Computed values

## LaMgRu [C2/m, No. 12]
r2SCAN meta-GGA results
plasma frequency: 3.06 eV
rms Fermi velocity: 4.31 ×10⁵ m/s
resistivity times mean free path: 24.0 ×10⁻¹⁶ Ω m²
lowest plasma frequency: 2.32 eV
highest plasma frequency: 3.83 eV
resistivity times mean free path along best axis: 16.2 ×10⁻¹⁶ Ω m²

## Y5Zn4In [P4/mmm, No. 123]
r2SCAN meta-GGA results
plasma frequency: 3.44 eV
rms Fermi velocity: 3.51 ×10⁵ m/s
resistivity times mean free path: 17.3 ×10⁻¹⁶ Ω m²
lowest plasma frequency: 2.58 eV
highest plasma frequency: 3.80 eV
resistivity times mean free path along best axis: 14.6 ×10⁻¹⁶ Ω m²

## La3MgC4 [C2/m]
r2SCAN meta-GGA results
plasma frequency: 3.20 eV
rms Fermi velocity: 3.79 ×10⁵ m/s
resistivity times mean free path: 19.6 ×10⁻¹⁶ Ω m²
lowest plasma frequency: 2.97 eV
highest plasma frequency: 3.42 eV
resistivity times mean free path along best axis: 16.8 ×10⁻¹⁶ Ω m²

## RhTi5S10 [P-1]
r2SCAN meta-GGA results
plasma frequency: 1.99 eV
rms Fermi velocity: 2.95 ×10⁵ m/s
resistivity times mean free path: 38.9 ×10⁻¹⁶ Ω m²
lowest plasma frequency: 1.66 eV
highest plasma frequency: 2.32 eV
resistivity times mean free path along best axis: 29.8 ×10⁻¹⁶ Ω m²

## CaMg3Al8 [P3m1, No. 156]
r2SCAN meta-GGA results
plasma frequency: 5.33 eV
rms Fermi velocity: 7.62 ×10⁵ m/s
resistivity times mean free path: 14.0 ×10⁻¹⁶ Ω m²
lowest plasma frequency: 4.62 eV
highest plasma frequency: 5.65 eV
resistivity times mean free path along best axis: 12.6 ×10⁻¹⁶ Ω m²

## ZrTi2Fe9 [R-3m, No. 166]
r2SCAN meta-GGA results
plasma frequency: 3.12 eV
rms Fermi velocity: 3.68 ×10⁵ m/s
resistivity times mean free path: 19.5 ×10⁻¹⁶ Ω m²
lowest plasma frequency: 2.85 eV
highest plasma frequency: 3.25 eV
resistivity times mean free path along best axis: 17.9 ×10⁻¹⁶ Ω m²

## BaNiGa [C2/m, No. 12]
r2SCAN+rVV10 results
plasma frequency: 1.80 eV
rms Fermi velocity: 2.79 ×10⁵ m/s
resistivity times mean free path: 44.5 ×10⁻¹⁶ Ω m²
lowest plasma frequency: 1.37 eV
highest plasma frequency: 2.11 eV
resistivity times mean free path along best axis: 32.5 ×10⁻¹⁶ Ω m²

## LaNi2B2 [C2/c, No. 15]
r2SCAN meta-GGA results
plasma frequency: 2.96 eV
rms Fermi velocity: 3.04 ×10⁵ m/s
resistivity times mean free path: 18.0 ×10⁻¹⁶ Ω m²
lowest plasma frequency: 2.79 eV
highest plasma frequency: 3.20 eV
resistivity times mean free path along best axis: 16.2 ×10⁻¹⁶ Ω m²

## Ba2CuOsO6 [I4/mmm, No. 139]
r2SCAN+U results
plasma frequency: 1.73 eV
rms Fermi velocity: 1.56 ×10⁵ m/s
resistivity times mean free path: 31.1 ×10⁻¹⁶ Ω m²
lowest plasma frequency: 1.21 eV
highest plasma frequency: 1.94 eV
resistivity times mean free path along best axis: 27.1 ×10⁻¹⁶ Ω m²

## Ti4WIr3 [P4/mmm, No. 123]
r2SCAN meta-GGA results
plasma frequency: 4.11 eV
rms Fermi velocity: 3.50 ×10⁵ m/s
resistivity times mean free path: 10.8 ×10⁻¹⁶ Ω m²
lowest plasma frequency: 2.16 eV
highest plasma frequency: 4.79 eV
resistivity times mean free path along best axis: 8.03 ×10⁻¹⁶ Ω m²

## RhPt2Cu5 [I4/mmm, No. 139]
r2SCAN meta-GGA results
plasma frequency: 5.36 eV
rms Fermi velocity: 4.13 ×10⁵ m/s
resistivity times mean free path: 8.11 ×10⁻¹⁶ Ω m²
lowest plasma frequency: 5.35 eV
highest plasma frequency: 5.38 eV
resistivity times mean free path along best axis: 8.08 ×10⁻¹⁶ Ω m²

## TiAuGa [P63/mmc, No. 194]
r2SCAN meta-GGA results
plasma frequency: 3.00 eV
rms Fermi velocity: 3.21 ×10⁵ m/s
resistivity times mean free path: 19.6 ×10⁻¹⁶ Ω m²
lowest plasma frequency: 2.49 eV
highest plasma frequency: 3.82 eV
resistivity times mean free path along best axis: 13.0 ×10⁻¹⁶ Ω m²

## Ca2Pd2Si [Fdd2]
r2SCAN meta-GGA results
plasma frequency: 2.01 eV
rms Fermi velocity: 3.48 ×10⁵ m/s
resistivity times mean free path: 47.7 ×10⁻¹⁶ Ω m²
lowest plasma frequency: 1.22 eV
highest plasma frequency: 2.52 eV
resistivity times mean free path along best axis: 33.4 ×10⁻¹⁶ Ω m²

## Ca2Rh3AuSn4 [P-4m2, No. 115]
r2SCAN meta-GGA results
plasma frequency: 4.36 eV
rms Fermi velocity: 5.13 ×10⁵ m/s
resistivity times mean free path: 13.8 ×10⁻¹⁶ Ω m²
lowest plasma frequency: 3.28 eV
highest plasma frequency: 4.81 eV
resistivity times mean free path along best axis: 11.3 ×10⁻¹⁶ Ω m²

## SrNiCuIn [R3m, No. 160]
r2SCAN meta-GGA results
plasma frequency: 5.33 eV
rms Fermi velocity: 6.93 ×10⁵ m/s
resistivity times mean free path: 12.6 ×10⁻¹⁶ Ω m²
lowest plasma frequency: 3.05 eV
highest plasma frequency: 6.16 eV
resistivity times mean free path along best axis: 9.74 ×10⁻¹⁶ Ω m²

## Zr5Sn3Sb [P63/mcm, No. 193]
r2SCAN meta-GGA results
plasma frequency: 2.73 eV
rms Fermi velocity: 3.97 ×10⁵ m/s
resistivity times mean free path: 27.7 ×10⁻¹⁶ Ω m²
lowest plasma frequency: 2.07 eV
highest plasma frequency: 3.72 eV
resistivity times mean free path along best axis: 15.8 ×10⁻¹⁶ Ω m²